Nb3CN2 (space group P21), (010) face, 15.6 Å film
functional: HSE06 hybrid DFT
computed E_gap: 0.00 eV

R-phase BiFeO3
functional: MS0
maximum local spin moment: 3.983 μ_B
observed: ordered moment 3.7 μB (perovskite, for Fe, neutron diffraction)

NiZnGeO4 (space group Cmcm), F_O (2-fold site), 1 in 16
functional: HSE06 hybrid DFT
remark: not the ground state; doubtful: the moment doesn't fit the electron count, so bands are partly filled on this k-mesh
computed largest energy gap near the Fermi level: 2.803 eV
computed E_gap (HOMO-LUMO): 0.000 eV
total magnetic moment per cell: 7.25 μ_B
maximum local spin moment: 1.737 μ_B

W3MoS6Te2 (space group P3m1), neutral S vacancy (site 2 of 6), 36-atom cell, from the pure elements
functional: HSE06+D3(BJ)
remark: doubtful: it includes the strain energy of another functional's geometry
defect formation energy: 4.37 eV

ScAuSnS2Se (space group Cmcm), (010) face, 14.0 Å film
functional: HSE06 hybrid DFT
electron affinity: 3.60 eV

Si2CGe (space group C2/m), (010) surface, 3.5 Å film
functional: r2SCAN meta-GGA
remark: doubtful: it includes the strain energy of another functional's geometry
E_surf: 0.67 J/m²

MgZn2S2Se (space group Cm), Ag substituting for Mg, 1 in 6
functional: r2SCAN meta-GGA
lattice parameter a: 12.98 Å
lattice constant b: 3.929 Å
unit cell dimension c: 5.621 Å
⟨dNN⟩ (dopant site, 4-fold coordination): 2.534 Å
volumetric strain based on volume per atom: 0.076 %

Co2Pt2NiAl, (010)-oriented slab, about 7 Å thick (on the ordered crystal's own axes), with Fe for the outermost Al
functional: DFT-LDA
electronic density of states near the Fermi level (within about 0.2 eV): 1.259 states/eV per atom
spin polarisation near the Fermi level: -64.55 %
maximum local spin moment: 2.955 μ_B